Computed values

With OFR2, we obtain for triclinic Al18Zn7Mo9MgGe (P1) a magnetization M of 0.00 μB/atom.

Calculations on rhombohedral Hf12PN15 (R3) with r²SCANh yield a magnetization M of 0.00 μB/atom.

Calculations on monoclinic ordered GeSe1.5S0.5 (P2) with r²SCAN yield a magnetization M of 0.00 μB/atom.

Calculations on Mn9Al (P4/nmm) with r²SCAN yield a magnetization M of 0.00 μB/atom.

With r²SCAN, we obtain for rhombohedral Ac4Sb3F3 (R-3m) a magnetization M of 0.00 μB/atom.

With r²SCAN, we obtain for tetragonal Be2PI (I-42d) a magnetization M of 0.00 μB/atom.

Calculations on cubic Cu3LaO4 (Pm-3n) with r²SCAN yield a magnetization M of 0.00 μB/atom.

Calculations on K3AuO2 (P41212) with r²SCAN yield a magnetization M of 0.00 μB/atom.

Calculations on orthorhombic CaSi2S5 (Cmce) with r²SCAN yield a magnetization M of 0.00 μB/atom.

With r²SCAN, we obtain for monoclinic ordered K0.5Li0.5S2 (C2/c) a magnetization M of 0.00 μB/atom.

Calculations on monoclinic Ni2TaSbTe2 (P21/m) with r²SCAN+rVV10 yield a magnetization M of 0.00 μB/atom.

With r²SCAN+rVV10, we obtain for SrCaYAgHg2O6 (P21/m) a magnetization M of 0.00 μB/atom.